{"formula": "MgNiO2", "sg": "R-3m", "case": "temperature: 300, grain: 20", "xc": "r2SCAN+U", "remark": "without scattering by spins", "lattice thermal conductivity in its best direction at 300 K by the Boltzmann equation in r2SCAN+U [W/(m K)]": 27.36, "mean lattice thermal conductivity with one isotope of each element at 300 K by the Boltzmann equation in r2SCAN+U [W/(m K)]": 27.37, "lattice thermal conductivity along a at 300 K by the Boltzmann equation in r2SCAN+U [W/(m K)]": 27.36, "lattice thermal conductivity along b at 300 K by the Boltzmann equation in r2SCAN+U [W/(m K)]": 27.36, "lattice thermal conductivity along c at 300 K by the Boltzmann equation in r2SCAN+U [W/(m K)]": 22.67}
{"formula": "Cu2AuVSe4", "sg": "P-42m", "case": "temperature: 300", "xc": "r2SCAN", "lattice thermal conductivity along c at 300 K by the Boltzmann equation in r2SCAN [W/(m K)]": 2.17}
{"formula": "Li2Ti3Fe2Co2Ge3", "sg": "Imm2", "xc": "r2SCAN+rVV10", "volume [Å³/atom]": 11.9}
{"formula": "Ga19P7Se13", "sg": "Cm", "xc": "r2SCAN, static, by perturbation theory", "powder-averaged static d [pm/V]": 56.09, "largest static d for like polarisations [pm/V]": 117.97}